When a (0001)-oriented surface of Mg4NiCu2 [R-3m] (film 7.0 angstroms in thickness) is calculated with PBEsol, the work function Φ is 3.35 eV.
When a (0 1 0)-oriented surface of Ba3Au4 [Immm] (film 11.7 angstroms in thickness) is calculated with HSE06, the work function Φ is 2.54 eV.
We ran r2SCAN on a (1 0 1)-oriented surface of Ta5RhPt4 [P4/mmm] (film 11.1 angstroms in thickness) and found that its work function Φ is 4.57 eV.
When the (110) surface of Rh2ZnGe [Fm-3m] (8.4 Å film) is calculated with r2SCAN, the work function Φ is 4.89 eV.
We ran PBEsol on a (0 0 1)-oriented surface of ErAgTe2 [P-421m] (film 9.4 angstroms in thickness) and found that its work function Φ is 5.09 eV.
When a (0001)-oriented surface of RhZn2Ga [P63/mmc] (film 11.9 angstroms in thickness) is calculated with LDA, the work function Φ is 3.96 eV.
We ran LDA on a (1 0 0)-oriented surface of CoPtCu [I4mm] (film 5.3 angstroms in thickness) and found that its work function Φ is 5.28 eV.
When a (0 1 0)-oriented surface of SnPtO4 [Cmmm] (film 6.6 angstroms in thickness) is calculated with r2SCAN (remark: doubtful), the work function Φ is 6.42 eV.
When the (10-11) surface of Pt4Ag [R-3m] (9.5 Å film) is calculated with r2SCAN, the work function Φ is 5.31 eV.
When the (110) surface of Ru2RhPt [P4mm] (3.8 Å film) is calculated with WC, the work function Φ is 5.12 eV.
When a (10-10)-oriented surface of La2Pd3Zn6 [P-62m] (film 19.8 angstroms in thickness) is calculated with PBEsol, the work function Φ is 3.66 eV.
We ran HISS on the (010) surface of Ag2AlTe3 [Cc] (13.3 Å film) and found that its work function Φ is 6.12 eV.
When a slab model of the (010) surface of SrAu2AgGe (~9 Å thick ({100} of the parent tetragonal lattice), outermost Ge replaced by Sn) is calculated with PBEsol, the work function Φ is 3.70 eV.
When a (1 1 0)-oriented surface of Fe8Zn [I4/mmm] (film 11.9 angstroms in thickness) is calculated with optPBE-vdW, the work function Φ is 4.85 eV.
We ran HSE06 on a (1 1 0)-oriented surface of V5Mo [C2/m] (film 11.0 angstroms in thickness) and found that its work function Φ is 3.93 eV.
We ran vdW-DF3-opt2 on a (10-10)-oriented surface of HfCuZn [P-62m] (film 17.5 angstroms in thickness) and found that its work function Φ is 4.19 eV.
We ran r2SCAN+D3(BJ)-ATM on a (11-20)-oriented surface of Ba4SiGe [R-3m] (film 8.3 angstroms in thickness) and found that its work function Φ is 2.44 eV.
When a (0 0 1)-oriented surface of MgHfSb [P4/nmm] (film 7.3 angstroms in thickness) is calculated with r2SCAN+SOC, the work function Φ is 3.81 eV.
We ran HSE06 on a (0 1 0)-oriented surface of Ca4PdIn [C2/c] (film 13.8 angstroms in thickness) and found that its work function Φ is 2.99 eV.
We ran LDA on the (010) surface of Ca2NiCuSn4 [Amm2] (6.5 Å film) and found that its work function Φ is 3.93 eV.
We ran PBEsol on a (0 0 1)-oriented surface of HfTaGe [P4/nmm] (film 7.4 angstroms in thickness) and found that its work function Φ is 3.26 eV.
We ran HSE06 on a (0 1 0)-oriented surface of PdCu5Zn6 [Cmmm] (film 5.7 angstroms in thickness) and found that its work function Φ is 4.30 eV.
We ran HSE06 on a (1 1 0)-oriented surface of TaCuZn2 [P4mm] (film 7.9 angstroms in thickness) and found that its work function Φ is 4.29 eV.
When a (10-11)-oriented surface of Ta5Nb2Ni6 [R-3m] (film 8.3 angstroms in thickness) is calculated with r2SCAN, the work function Φ is 4.32 eV.